Computed values

At the r²SCAN level, Ra8SnO6 (radium tin oxide) (I4/mmm, No. 139) shows a bulk modulus B_0 of 45 GPa.